Simulation summary

Within r2SCAN, the (110) surface of Tb2MgGe2 in P4/mbm (ending in 2 Mg over Tb) is found to have a work function of 3.7 eV. the orthorhombic B₄CrDy(0 1 0) surface in Pbam, No. 55 (outermost layer 2 B, subsurface Dy) was studied in r2SCAN, where its work function equals 4.2 eV. the monoclinic Mn₂S₆Ta(2 0 3̄) surface in C2/m, No. 12 (outermost layer S (out of TaS₂), subsurface S (out of MnS₂), MnS (out of MnS₂), TaS (out of TaS₂) and S) was studied in r2SCAN+rVV10, where its work function equals 5.9 eV. the monoclinic HfN₄Sc₅(1 0 0) surface in C2/m, No. 12 (outermost layer Sc₂N, subsurface ScHfN₂) was studied in r2SCAN, where its work function equals 2.6 eV. the cubic Al₂₀ScV₂(1 0 0) surface in Fd3̄m, No. 227 (outermost layer 2 Al, subsurface ScAl₄) was studied in r2SCAN, where its work function equals 4.4 eV. the tetragonal Ge₂MgY₂(1 0 0) surface in P4/mbm, No. 127 (outermost layer Ge, subsurface Y) was studied in r2SCAN, where its work function equals 3.8 eV. the orthorhombic Ga₂Mg₅Sr(0 1 0) surface in Immm, No. 71 (outermost layer 2 Mg, subsurface SrMgGa₂) was studied in r2SCAN, where its work function equals 3.3 eV. Within r2SCAN, the (10-10) surface of V6C2N in P-31m (ending in V2N over V2C) is found to have a work function of 3.5 eV. the hexagonal CuInNd(112̄1) surface in P6̄2m, No. 189 (outermost layer 2 Cu, subsurface 2 Nd) was studied in r2SCAN, where its work function equals 3.3 eV. the orthorhombic Mg₆Pd(0 0 1) surface in Cmcm, No. 63 (outermost layer half a plane of Mg, subsurface Mg₂Pd) was studied in r2SCAN, where its work function equals 3.7 eV. the hexagonal MnNb₄S₈(101̄0) surface in P6₃/mmc, No. 194 (outermost layer half a plane of Nb, subsurface 2 S) was studied in r2SCAN, where its work function equals 4.2 eV. The (1 0 1) surface of B₂Mo₅Si (T2) (outermost layer half a plane of Mo, subsurface Si) was studied in r2SCAN, where its work function equals 4.3 eV. the orthorhombic Fe₅Pt(0 1 0) surface in Cmmm, No. 65 (outermost layer 2 Fe, subsurface 2 Fe) was studied in r2SCAN, where its work function equals 3.7 eV. Within r2SCAN, the (110) surface of EuSn in Cmcm (ending in Eu over Sn) is found to have a work function of 2.1 eV. Within r2SCAN+rVV10, the monoclinic BaBi₂Pd₂(0 1 0) surface in P2₁/m, No. 11 (outermost layer BaBi2Pd2, subsurface BaBi2Pd2) is found to have a work function of 3.8 eV. the η-carbide CFe₆W₆(1 1 0) surface (outermost layer W₂Fe₃C, subsurface Fe) was studied in r2SCAN, where its work function equals 4.3 eV. The (101) surface of UCu2Si2 in I4/mmm (ending in U over Cu) was studied in r2SCAN, where its work function equals 2.5 eV. The (001) surface of BaSi in Cmcm (ending in BaSi over BaSi) was studied in r2SCAN, where its work function equals 2.3 eV. Within r2SCAN+rVV10, the rhombohedral In₃Te₄(101̄4) surface in R3̄m, No. 166 (outermost layer half a plane of In, subsurface Te) is found to have a work function of 4.7 eV. the orthorhombic Au₄In₂Pd(0 1 0) surface in Cmmm, No. 65 (outermost layer half a plane of PdIn₂, subsurface 4 Au) was studied in r2SCAN, where its work function equals 4.4 eV. the orthorhombic AlGd(0 1 0) surface in Pbcm, No. 57 (outermost layer Gd, subsurface Al) was studied in r2SCAN, where its work function equals 3.0 eV. Within r2SCAN, the tetragonal PZr₃(1 0 0) surface in P4₂/n, No. 86 (outermost layer Zr, subsurface P) is found to have a work function of 3.4 eV. the orthorhombic Ir₂MgRuY₃Zn₂(0 1 1) surface in Amm2, No. 38 (outermost layer half a plane of Mg, subsurface YRuZn) was studied in r2SCAN, where its work function equals 3.3 eV. Within r2SCAN, the tetragonal As₂ScTi₂Zr(1 0 3) surface in I4mm, No. 107 (outermost layer half a plane of As, subsurface Zr) is found to have a work function of 3.8 eV. Within r2SCAN, the α-Sb₂Zr(0 1 0) surface (outermost layer half a plane of Sb, subsurface Sb and Zr) is found to have a work function of 4.6 eV. The (100) surface of Np in Pnma (ending in Np over Np) was studied in r2SCAN, where its work function equals 3.1 eV. Within r2SCAN, the (101) surface of Sc3FeC4 in Immm (ending in half a plane of Sc over Sc and 2 C) is found to have a work function of 3.0 eV. Within r2SCAN, the triclinic B₄C(0 0 1) surface in P1, No. 1 (outermost layer B₃C, subsurface 2 B, 2 B, C, C and 2 B) is found to have a work function of 5.7 eV. Within r2SCAN, the B2 AgMg(1 1 0) surface in Pm3̄m, No. 221 (outermost layer AgMg, subsurface AgMg) is found to have a work function of 4.1 eV. When Sm (rhombohedral, R-3m) is measured, the work function is 2.7 eV. The (100) surface of Sm in Fm-3m (ending in Sm over Sm) was studied in r2SCAN, where its work function equals 2.6 eV. The (11-20) surface of LaRhSn in P-62m (ending in Sn over 2 La) was studied in r2SCAN, where its work function equals 2.8 eV. Within r2SCAN, the (10-11) surface of KYbS2 in R-3m (ending in half a plane of K over S) is found to have a work function of 4.3 eV.